First-principles data

| Formula | Symmetry | Method | Result |
|---|---|---|---|
| Cu<sub>4</sub>Pt<sub>7</sub>Rh | P-3m1 | r2SCAN | electron occupation of the 4d subshell per rhodium atom 8.1; occupied Rh 4d band centre relative to E<sub>F</sub> -2.75 eV; electron occupation of the 5d subshell per platinum atom 9.0; occupied Pt 5d band centre relative to E<sub>F</sub> -3.42 eV; electron occupation of the 3d subshell per copper atom 9.8; occupied Cu 3d band centre relative to E<sub>F</sub> -2.31 eV |
| Ga<sub>3</sub>Pd<sub>2</sub>La | P6/mmm | r2SCAN | ⟨V<sub>Bader</sub>⟩(La) 21.6 Å^3; ⟨V<sub>Bader</sub>⟩(Pd) 18.9 Å^3; ⟨V<sub>Bader</sub>⟩(Ga) 16.9 Å^3 |
| C<sub>18</sub>H<sub>30</sub>N<sub>8</sub>NiO<sub>10</sub> | P-1 | r²SCAN+rVV10 | saturation magnetic polarisation J<sub>s</sub> 0.041 T |
| PdY<sub>4</sub>TeSe<sub>2</sub> | P2/m | r²SCAN+rVV10 | unscreened intraband plasma energy 3.00 eV; minimum Drude plasma frequency over polarization directions 2.45 eV; lowest plasmon energy 15.20 eV; absorptance averaged over the solar spectrum in the opaque limit 55 %; daylight transmittance of a 10 nm film 53 %; hyperbolic window width 0.00 eV |
| FeMoNb<sub>2</sub> | P4/mmm | r2SCAN | logarithmic volume derivative of the magnetic moment 2.57; K 187 GPa |
| SnPdRhLaSb | P4/nmm | r2SCAN | electron occupation of the 4d subshell per palladium atom 9.4; occupied Pd 4d band centre relative to E<sub>F</sub> -3.09 eV; electron occupation of the 5s subshell per tin atom 1.3; occupied Sn 5s band centre relative to E<sub>F</sub> -7.86 eV; electron occupation of the 5p subshell per tin atom 2.6; occupied Sn 5p band centre relative to E<sub>F</sub> -3.07 eV |
| SnGe<sub>6</sub>Se<sub>8</sub> | R-3 | r²SCAN+rVV10 | hole effective mass in the ab plane 2.1 m_e; effective mass of holes in the c direction 0.94 m_e |
| Al<sub>2</sub>Ni<sub>4</sub>NbSc | P4/mmm | r2SCAN | reflectance dip wavelength 670 nm; dip reflectance 42 % |